Simulation summary

[HISS] oxygen vacancy near the a-Al2O3/a-InGaZn4O7 interface, at a depth of 0.4 Å in amorphous Al2O3 from interface 2 (remark: one site in one model; a metastable level in HSE06; the same calculation in HSE06 missed its lab check): thermodynamic charge-state transition energy (+1/0) measured from the valence band top of amorphous InGaZn4O7 = 2.75 eV
[r2SCAN] N_O + H near the interface of amorphous HfO2 on amorphous InGaZn4O7, at a depth of 6.7 Å in amorphous InGaZn4O7 from interface 1 (remark: one site in one model; a metastable level in HSE06; the glass itself may hold the carrier; the passivant doesn't stay bonded at the defect; includes a wider rearrangement of the stack; its depth differs with its charge; the same calculation in HSE06 missed its lab check): thermodynamic charge-state transition energy (+3/+2) measured from the valence band top of amorphous InGaZn4O7 = 0.63 eV, thermodynamic charge-state transition energy (+2/+1) measured from the valence band top of amorphous InGaZn4O7 = 0.94 eV